Computed values

Q: What does PBEsol ΔSCF on r2SCAN+rVV10 geometries give for an O atom (bonded to C and Si, and to Si of the surface) of intact adsorbed Si(OEt)4 on bare (010) surface of NiSi (space group Pnma, b < a and b < c) (at a coverage of 0.44/nm²) (remark: not checked against measurements; the thin slab distorts; the surface is metastable, as it has a lower form)?
A: The core-level O 1s binding-energy shift (relative to O bonded to C and Si in gaseous Si(OEt)4, after adding the adsorbate-free surface's work function) is 1.07 eV.